Calculated properties

* TiN (100), bare, reaction [C2H3O2]* + Mo(NtBu)2(NMe2)2 → NMe2* + [C2H3O2]Mo(NtBu)2(NMe2)* (Mo(NtBu)2(NMe2)2 = bis(tert-butylimido)bis(dimethylamido)molybdenum) at a full inhibitor layer of acetic acid (bound by AcOH → C2H3O2* + ½ H2; 5.6 per nm²), less one molecule per cell,, surface cell area 1.78 nm²: optB88-vdW//r²SCAN+rVV10 (remark: not checked against measurements; other bonds change too) energy of the transition state with respect to the separated reactants 0.80 eV, activation energy from the adsorbed state 2.19 eV, final-state energy with products adsorbed, relative to reactants at infinite separation -0.37 eV
* Cu(111) (clean surface), reaction Ru(tmm)(CO)3 → Ru(tmm)(CO)2* + CO* (Ru(tmm)(CO)3 = tricarbonyl(trimethylenemethane)ruthenium) at a full inhibitor layer of 2,2,6,6-tetramethyl-3,5-heptanedione (enol) (bound by Hthd → C11H19O2* + ½ H2; 1.3 per nm²), surface cell area 1.48 nm²: rev-vdW-DF2//r²SCAN+rVV10 (remark: not checked against measurements; the inhibitors move aside, over an unknown barrier; the top may be a constrained point on the way into the layer) energy of the transition state with respect to the separated reactants 0.41 eV, inhibitor-induced shift in transition-state energy (inhibited minus uninhibited surface, each at its best site) 0.47 eV
* OH-terminated amorphous HfO2 (6.7 OH nm⁻²), reaction O-H* + Ru(EtCp)2 → O-Ru(EtCp)* + EtCpH (Ru(EtCp)2 = bis(ethylcyclopentadienyl)ruthenium) at a full inhibitor layer of 3-hexyne (bound by hexyne + H* → C6H11*; 2.5 per nm²), less one molecule per cell,, surface cell area 1.19 nm²: rev-vdW-DF2//r²SCAN+rVV10 (remark: not checked against measurements; from a constrained structure, not a true saddle; one patch of a glass that a learned potential made) energy of the transition state with respect to the separated reactants 1.51 eV, inhibitor-induced shift in transition-state energy (inhibited minus uninhibited surface, each at its best site) 0.69 eV
* amorphous Si3N4, surface groups: 4.3 NH2/nm² + 4.3 NH/nm², reaction N-[C2H6ClSi]* + HfCl4 → N-HfCl3* + [C2H6ClSi]Cl at a full inhibitor layer of dichlorodimethylsilane (bound by SiMe2Cl2 + H* → SiC2H6Cl* + HCl; 2.6 per nm²), less one molecule per cell,, surface cell area 1.16 nm²: r²SCAN+rVV10 (remark: not checked against measurements; an unconfirmed saddle; its edge-sharing tetrahedra may be unusually reactive; one patch of a glass that a learned potential made; the slab has a lower form) energy of the transition state with respect to the separated reactants 1.80 eV, activation energy from the adsorbed state 3.48 eV
* bare W(110), reaction [S]* + SiH2(NEt2)2 → NEt2* + [S]SiH2(NEt2) (SiH2(NEt2)2 = bis(diethylamino)silane) at a full inhibitor layer of butanethiol (bound by BuSH → C4H9* + S* + ½ H2; 2.7 per nm²), 1.48 nm² cell: optB88-vdW//r²SCAN+rVV10 (remark: not checked against measurements; from a constrained structure, not a true saddle) energy of the transition state with respect to the separated reactants 1.77 eV, activation energy from the adsorbed state 2.91 eV
* OH-terminated amorphous Al2O3 (7.2 OH nm⁻²), reaction O-[C4H12NSi]* + HfCl4 → O-HfCl3* + [C4H12NSi]Cl at a full inhibitor layer of bis(dimethylamino)dimethylsilane (bound by SiMe2(NMe2)2 + H* → SiC4H12N* + C2H7N; 1.8 per nm²), surface cell area 1.11 nm²: HSE06-D3(BJ)//r²SCAN+rVV10 (remark: not checked against measurements; an unconfirmed saddle; one patch of a glass that a learned potential made; the slab has a lower form) energy of the transition state with respect to the separated reactants 0.54 eV, activation energy from the adsorbed state 2.14 eV
* Ru(0001) (clean surface), reaction HfCp(NMe2)3 → C11H22HfN3* + H* (by C-H scission; HfCp(NMe2)3 = (cyclopentadienyl)tris(dimethylamido)hafnium) at a full inhibitor layer of benzenethiol (bound by PhSH → C6H5* + S* + ½ H2; 1.9 per nm²), surface cell area 1.57 nm²: r²SCAN+rVV10 (remark: not checked against measurements; the inhibitors move aside, over an unknown barrier) energy of the transition state with respect to the separated reactants 1.20 eV, activation energy from the adsorbed state 2.15 eV, inhibitor-induced shift in transition-state energy (inhibited minus uninhibited surface, each at its best site) 4.25 eV
* OH-terminated amorphous SiO2 (4.1 OH nm⁻²), reaction Ru(tmm)(CO)3 → Ru(tmm)(CO)2* + CO (Ru(tmm)(CO)3 = tricarbonyl(trimethylenemethane)ruthenium) at a full inhibitor layer of (tert-butyl)(dimethylamino)dimethylsilane (bound by SiMe2(tBu)(NMe2) + H* → SiC6H15* + C2H7N; 2.1 per nm²), less one molecule per cell,, surface cell area 1.45 nm²: r²SCAN+rVV10 (remark: not checked against measurements; one patch of a glass that a learned potential made; the slab has a lower form) energy of the transition state with respect to the separated reactants 1.15 eV, activation energy from the adsorbed state 1.81 eV, inhibitor-induced shift in transition-state energy (inhibited minus uninhibited surface, each at its best site) 0.11 eV, final-state energy with products adsorbed, relative to reactants at infinite separation 0.94 eV, reaction energy from the separated reactants to the separated products 1.14 eV